r2SCAN+rVV10 predicts that the reaction H(g) + NH2* → NH* + H2(g) (abstraction by a radical) at a surface Si atom on 2×1-reconstructed 3C-SiC(001) surface, otherwise fully H-terminated (H on an adjacent Si, 1.52 nm² surface cell) has a zero-point correction to the transition-state energy (relative to the separated reactants) of -0.04 eV and a zero-point correction to the reaction energy (from the separated reactants to the separated products) of -0.06 eV.
LDA on r2SCAN+rVV10 geometries gives a free-standing (111) film of 6 cation layers cut from monoclinic (P21/c) Hf0.5Zr0.5O2 (Hf and Zr in alternate planes, bare, doped with 1 Ti for Hf per 49 Å² cell, dopants in the middle layers) (remark: not checked against measurements) a solution energy (taking up rutile TiO2 and giving off monoclinic HfO2) of 0.266 eV per Ti and a magnitude of the change on doping in the vacuum-level step of 0.19 eV.
transition-state theory on ωB97M-V//r2SCAN+rVV10 predicts that the reaction O-H* + AlMe2(OiPr) → O-AlMe(OiPr)* + CH4 (first ligand exchange) on monoclinic HfO2(-111), hydroxylated with 2.3 nm⁻² terminal OH, 2.3 nm⁻² bridging OH and 2.3 nm⁻² H2O (lateral cell area of 1.31 nm²) (remark: r2SCAN+rVV10 missed its lab check on barriers; other bonds change too) has a log10 of the rate constant of crossing the barrier in s⁻¹ (from the adsorbed state, 100 °C) of 2.2, a log10 of the rate constant of crossing the barrier in s⁻¹ (from the adsorbed state, 200 °C) of 4.4, a log10 of the rate constant of crossing the barrier in s⁻¹ (from the adsorbed state, 300 °C) of 5.8 and a log10 of the rate constant of crossing the barrier in s⁻¹ (from the adsorbed state, 400 °C) of 6.8.
r2SCAN meta-GGA gives interstitial H in amorphous In-La oxide (In:La = 5:1) (mean over sites) (remark: a learned potential made the glass; not checked against measurements; some of its traps are shallow in r2SCAN, and may ionise in a larger cell) an energy as a hydroxyl beside two trapped electrons less that as a hydride (charge -1) of -0.55 eV.
PBEsol ΔSCF on r2SCAN+rVV10 geometries gives an Al atom (in C2H6Al; bonded to H and C, and to 2 O of the surface) of the adsorbed product of the step O-AlEt2* → O-AlHEt* + CH2=CH2 (earlier: AlEt3 monomer binds at O-H and loses Et as C2H6) on α-cristobalite SiO2(101) surface with 4.9 single silanol groups per nm² (adsorbed at a surface density of 0.61 × 10¹⁴ per cm²) (remark: not checked against measurements; the product may have lower forms) a core-level Al 2p3/2 binding-energy shift (relative to Al bonded to 3 C in gaseous AlEt3) of 0.20 eV.
HSE06 hybrid DFT gives O_i near the SiO2/Si0.75Ge0.25(001) interface, Si0.75Ge0.25 coherently strained to Si (in a-SiO2, 3.7 Å from interface 2, nearest neighbours 1 O + 1 Si (q = 0) and 2 Si (q = -2)) (remark: one site in one model; its depth differs with its charge; this method missed its lab check) an isotropic O-17 hyperfine coupling of the atom with the most spin (charge state -1) of -48.6 MHz.
harmonic transition-state theory on optB88-vdW//rev-vdW-DF2 gives Si2H6* → SiH3SiH2* + H* on Si-terminated PtSi(011) (b < a < c) with 15.8 Si nm⁻² preadsorbed (lateral cell area: 1.58 nm²) (remark: the same calculation in rev-vdW-DF2 missed its lab check on clean surfaces' barriers; the search may have missed a lower arrangement of the layer) a log10 of the forward rate constant in s⁻¹ (200 °C) of 4.1, a log10 of the forward rate constant in s⁻¹ (300 °C) of 5.3, a log10 of the forward rate constant in s⁻¹ (400 °C) of 6.2 and a log10 of the reaction probability per collision from the gas (300 °C) of -5.5.
r2SCAN meta-GGA gives an O atom (bonded to 3 Ga; 3.73 Å from the defect) at an O vacancy (charge +2; the missing O was bonded to 3 Ga; nearest metals Ga at 2.0 Å, Ga at 2.0 Å, Ga at 2.3 Å, Ga at 2.8 Å and Ga at 3.0 Å) in amorphous In-Ga oxide (In:Ga = 1:5) (remark: such values missed their lab check; a learned potential made the glass) a quadrupole coupling C_Q of ¹⁷O of 3.76 MHz and a field-gradient asymmetry η of 0.68.
PBEsol ΔSCF on r2SCAN geometries predicts that the (Sb_{Ge}–Si_{Ge}) defect complex in argutite (germanium dioxide) (charge +1, atom: Sb with 6 O at 1.95 to 1.96 Å, part of the defect) (remark: such values missed their lab check, which had only other elements) has a core-level Sb 3d binding-energy shift (relative to Sb on Ge's site at charge +1) of 0.03 eV.
harmonic transition-state theory on r2SCAN+rVV10//rev-vdW-DF2 gives the reaction Ru(Me-amd)2(CO)2* → Ru(Me-amd)2(CO)* + CO* on Al-terminated RuAl(100) precovered with 2.5 CH3 per nm² (1.61 nm² cell, Me-amd: N,N'-dimethylacetamidinate) (remark: the same calculation in rev-vdW-DF2 missed its lab check on clean surfaces' barriers; the barrier may be far too high, as the path may not begin at the reactant's lowest pose; the saddle has no imaginary mode on a rigid slab; any barrier to entering the layer is left out; DFT didn't follow the whole path; may be too fast, as any rise to the separated fragments isn't counted) a log10 of the reaction probability per collision from the gas (300 °C, if the layer doesn't block it) of 0.0.
r2SCAN meta-GGA gives C1 (CaF2-type) NiSi2 with Mo substituted on Ni sites at the Σ11 (113)[1-10] symmetric tilt grain boundary (solute concentration at the boundary of 1 atom/0.72 nm²) (remark: not checked against measurements) a segregation energy from a substitutional site in bulk NiSi2 (negative if bound) (most stable site) of -0.71 eV.
rev-vdW-DF2 gives solid Ga2(C4H7O3)2(Me)4 (C4H7O3 has SMILES COC(=O)C(C)[O-]) (molecular lattice, space group P21, primitive-cell Z = 2) a density of 1.534 g/cm³, a lattice constant along the unique axis of 15.891 Å and a lowest optical phonon wavenumber at Γ of 15 cm-1.
r2SCAN meta-GGA predicts that GaN:Sb (16.7 cat%), layered hexagonal structure with the layers fixed flat (no applied stress, one SQS realization with cell contents Ga40Sb8N48) (remark: not checked against measurements) has a lattice constant a of 3.279 Å and a lattice constant c of 5.506 Å.
rev-vdW-DF2//r2SCAN+rVV10 gives the ligand transfer F* + HBr → Br* + HF, which hands Br to a top Ga atom (originally bonded to 5 F) on GaF3(01-12) at its fivefold site (A = 2.01 nm² per surface cell) (remark: not checked against measurements) a reaction energy (from the separated reactants to the separated products) of -0.26 eV, a reaction energy (from the separated reactants to the adsorbed products, before desorption) of -1.45 eV and a desorption energy of the gaseous product of 1.19 eV.
LAK ΔSCF on r2SCAN geometries predicts that an O atom (neighbours Ga at 1.78 Å (which has 4 O), Ga at 1.81 Å (4 O); 3.04 Å from the defect) at an O vacancy with one H 2.5 Å away (charge -1; as H on metal; the missing O was bonded to 3 Ga; the metals nearest to the vacant site are Ga at 1.1 Å, Ga at 1.6 Å, Ga at 2.5 Å, Ga at 3.1 Å and Ga at 3.4 Å) in amorphous form of Ga2O3 (remark: not checked against measurements; a learned potential made the glass; metals trap two of the electrons; without the cell's charged background, about 0.2 eV higher per unit of positive charge) has a core-level O 1s binding-energy shift (relative to its element's mean in the defect-free film) of -0.88 eV.
RPBE//r2SCAN+rVV10 predicts that the reaction GaCl2* → GaCl* + Cl* (decomposition of an adsorbed fragment; the group's Cl moves to a surface N atom that is two bonds from its site, and its Ga atom bonds to a surface Ga atom that is three or more bonds from its site) at two bonded surface atoms (Ga-H and N-GaCl2) on otherwise adsorbate-free GaN(10-10) surface (lateral cell area of 1.32 nm²) (remark: r2SCAN+rVV10 missed its lab check on barriers; a higher saddle may lie on the way; a spin crossing wasn't calculated; the surface rearranged as it relaxed) has an activation barrier of 2.52 eV and a reverse barrier of 0.34 eV.
rev-vdW-DF2 gives the reaction SiBr* → Br* + Si* on Si-terminated ZrSi2(021) (axes c < a < b) (remark: not checked against measurements) a reaction energy (each species adsorbed separately) of -0.46 eV.
r2SCAN+rVV10//rev-vdW-DF2 predicts that SiI3CH3* dissociation to SiI2CH3* and I* on C54-phase TiSi2(131) with mixed Si/Ti termination (indexed with a < b < c) (remark: the same calculation in rev-vdW-DF2 missed its lab check; an adsorbate has partly split; it probably has a faster way to split; further bonds break past the saddle) has an activation barrier from the adsorbed reactant of 0.01 eV.
LAK on r2SCAN geometries predicts that an O atom (bonded to 4 Zn; 3.95 Å from the defect) at interstitial H (charge +1; as a hydroxyl; nearest metals Zn at 2.4 Å, Zn at 2.4 Å, Zn at 2.4 Å, Ga at 2.6 Å and Zn at 2.8 Å) in Ga-Zn-O in the amorphous phase (Ga:Zn at. ratio 1:2) (remark: such values missed their lab check; a learned potential made the glass; includes a lasting rearrangement of the glass) has a quadrupole coupling C_Q of ¹⁷O of 1.77 MHz.
r2SCAN meta-GGA predicts that a Zn atom (bonded to 4 O; 3.61 Å from the defect) at interstitial H (charge -1; as a hydroxyl; nearest metals Zn at 2.3 Å, Zn at 2.5 Å, Zn at 2.6 Å, Zn at 2.6 Å and Ga at 2.8 Å) in amorphous Ga-Zn oxide (Ga:Zn = 1:1) (remark: not checked against measurements; a learned potential made the glass; metals trap two of the electrons; without the cell's charged background, about 0.2 eV higher per unit of positive charge; with the core hole its sign may differ) has an initial-state Zn 1s binding-energy shift (relative to its element's mean in the defect-free film) of -0.22 eV and an initial-state Zn 1s binding-energy shift (relative to the same atom without the defect) of -0.02 eV.
r2SCAN+rVV10 gives the band of the Ru-C stretch of CH bonded to two C and Ru (mixed with the skeletal bend at CH bonded to two C and Ru; the lower in wavenumber of 2 such; one mode per cell) at the reacting site after the step Ru(chd)(CO)3 → Ru(chd)(CO)2* + CO (chd = 1,3-cyclohexadiene) on hydroxylated alpha-Al2O3 (0001) carrying 15.3 × 10¹⁴ bridging OH/cm² (A_cell = 1.4 nm²) (remark: the product may have lower forms) a mean length of the stretching bonds of 2.205 Å, a Cartesian force constant between the bond's two atoms (along the bond) of 6.2 eV/Å² and a share of the named motion in the band of 55 %.
RPBE ΔSCF on r2SCAN+rVV10 geometries predicts that a Si atom (bonded to 4 O, and to N of the surface) of intact adsorbed Si(OEt)4 on bare TiN (100) substrate (adsorbed at a surface density of 0.86 × 10¹⁴ per cm²) (remark: its lab check passed, but had no case like this; the hole is probably overscreened in this small cell) has a core-level Si 2p3/2 binding energy (from the Fermi level, calibrated to one measured line) of 102.91 eV.
r2SCAN+rVV10 gives a C atom (in C10H9Co2O4; bonded to 3 H and C; one of 3 alike) of reacted dicobalt hexacarbonyl tert-butylacetylene (split into C10H9Co2O4 (on Ir), 2 × CO (on Ir) and H (on Ir)) on bare Ir(111) (coverage 0.63 per nm²) (remark: other products may be lower) a bond length C-H of 1.09 Å, a bond length C-C of 1.54 Å and a height above the adsorbate-free surface's top heavy atom of 4.0 Å.
r2SCAN+rVV10//rev-vdW-DF2 predicts that adsorbed AlClF on Al-terminated Ni2Al3(10-11) (remark: the same calculation in rev-vdW-DF2 missed its lab check) has a formation energy (against Al(s), HCl(g), HF(g) and H2(g)) of -3.73 eV.
HSE06 (relaxed in HSE06) predicts that H_i defect in amorphous In-Sn oxide, cation ratio In:Sn = 5:1 (remark: a learned potential made the glass; not checked against measurements; in r2SCAN it would probably ionise first at most sites; a larger cell would probably lower r2SCAN's barrier at some sites) has a standard deviation over sites of the lowest single-hop barrier (charge -1, H moves among the metals) of 0.47 eV.
r2SCAN meta-GGA gives Mo at the coincidence interface of Rh(111) with N-terminated wurtzite AlN(000-1) (most stable site, one solute atom per 0.75 nm², matched at 4:3 surface cells, rotated by 30°, AlN strained by -0.1% and -0.1%) (remark: an idealized interface, with no sites tried inside the AlN) a shortest Mo-Rh distance from the solute of 2.57 Å, a Bader charge of the Mo solute of 1.11 e, a Hirshfeld magnetic moment of the Mo solute of 0.00 μB and a Voronoi volume of the Mo solute of 13.4 Å³.
r2SCAN + Landauer transport gives Ti at the Σ9 symmetric tilt GB in fcc Rh with boundary plane (114) and tilt axis [1-10] (substitutional at Rh site, 3.26 solute atoms/nm²) (remark: this method missed its lab check on pure metals' clean boundaries; may not be converged) a specific resistance added to the clean boundary's of 0.141 fΩ m², a specific resistance of 0.550 fΩ m², a mean electron reflection probability of 56.6 % and a Landauer conductance per area of 1.028 ×10¹⁵ S/m².
r2SCAN meta-GGA gives C on O's site next to C on O's site in HfZrO4 in Pc (polar orthorhombic phase, Hf and Zr in alternate (001) planes, charge +4, at a 4-fold site of O, C1 symmetry, local vibrational mode: the 4th highest of 4) (remark: its lab check passed, but had no case like this; the structure may be metastable in r2SCAN; may lie within the host's longitudinal optical band) an isotope shift of the harmonic wavenumber (¹³C in place of ¹²C at both of the defect's C) of -14.5 cm-1.
rev-vdW-DF2 predicts that AlHI(ads) → AlI(ads) + H(ads) on Al-terminated NiAl(100) has a Al-H distance in the transition state (breaking bond) of 2.75 Å, a magnitude of the transition state's imaginary frequency (rigid slab) of 495 cm-1, a net Bader charge on the adsorbate in the transition state of -0.81 e and a zero-point correction to the forward barrier of -0.06 eV.
RPBE on r2SCAN geometries gives Zr_{Nb} in niobium nitride in P-6m2 (rich limits from the elemental reference phases or the onset of spontaneous vacancy formation, neglecting secondary compound phases) (remark: not checked against measurements) a solution energy (Nb-rich, Zr from bulk Zr) of -0.29 eV and a solution energy (N-rich, Zr from bulk Zr) of -2.20 eV.
optB88-vdW on rev-vdW-DF2 geometries predicts that an ordered monolayer of the carboxylic acid C5H10O2 (R-COOH → RCOO* + H*, R = butyl, H* on a surface anion) on bare tetragonal SrTiO3(001), TiO2-ended (remark: this kind of calculation missed its lab check) has a packing density with the lowest energy per molecule (out of 3.3 and 4.95) of 3.30 molecules/nm².
r2SCAN meta-GGA gives an O atom (bonded to 1 In and 2 Ga; 2.35 Å from the defect) at an O vacancy holding one H (charge -1; as H on metal; the missing O was bonded to 2 In, 1 Ga and 1 Zn; nearest metals In at 1.7 Å, Ga at 2.0 Å, In at 2.4 Å, Zn at 2.7 Å and Zn at 3.4 Å) in amorphous InGaZnO4 with a low mass density of 4.75 g cm⁻³ (remark: such values missed their lab check; a learned potential made the glass; it may ionize in a larger cell; metals trap two of the electrons, and in HSE06 such forms are almost never as stable as charge +1) a quadrupole coupling C_Q of ¹⁷O of -5.76 MHz and a field-gradient asymmetry η of 0.64.